Compound & Case & Functional & Remark & Minimum Cu–Cu bond length [Å] & Longest Cu–Cu bond [Å] & r(Cu_surf–C_ads) [Å] \\
\hline
adsorbate-free Cu (111) facet & surface Cu atom (bonded to 9 Cu, and to C of the adsorbate; 0.1 Å above the adsorbate-free surface's top heavy atom; one of 3 alike) beside reacted tricarbonyl(1,3-cyclohexadiene)ruthenium (split into C8H8O2Ru (on Cu) and CO (on Cu)), adsorption density 1.14 nm⁻² & r2SCAN+rVV10 & other products may be lower & 2.50 & 2.56 & 2.02 \\